fluorinated α-Al2O3 (0001) surface with an F coverage of 10.2 nm⁻², ligand transfer F* + AlCl2(CH3) → Cl* + AlFCl(CH3), which hands Cl to a top Al atom (originally bonded to 2 O and 2 F), in-plane supercell area: 1.37 nm2 by r2SCAN+rVV10 (remark: the starting site has a lower form) → Cl-Al separation at the saddle point (bond formed in the reaction) 2.14 Å, Al-F separation at the saddle point (bond formed in the reaction) 1.75 Å, Al-Cl separation at the saddle point (bond broken in the reaction) 3.15 Å, F-Al separation at the saddle point (bond broken in the reaction) 1.86 Å, ω_imag at the TS, lower bound on its absolute value 125 1/cm